Formula; Space group; System; Method; Result
CdInGaSe2Te2; C2; -2.4% uniaxial strain along [001]; PBEsol; "strain-induced change in total energy 1.513 meV/atom; tension-positive uniaxial stress -0.652 GPa"
CGe9Si2; P3m1; -; GFN1-xTB (tight binding); density of states within about 0.4 eV of the Fermi energy 0.172 states/eV per atom